Within DFT (r2SCAN), Ba2LuBiO6 (space group R-3, no. 148) is found to have a polaron effective mass m_p* (holes) of 4.3 m_e.

Pd2SnO6 (space group C2/m) was studied in r2SCAN+rVV10 and r2SCAN, where its polaron effective mass m_p* (holes) equals 3.7 m_e.